Calculated properties

In the lab, GaAs (phase not stated) shows a band gap of 1.43 eV (low-temperature grown). When wurtzite GaAs in P63mc is calculated with PBE0, the computed VBM–CBM gap is 1.66 eV. When Fe3Mo3Si6Zr in Cmm2 (under 10 GPa) is calculated with DFT-PBE (remark: not the ground state), the volume is 13.7 Å^3/atom.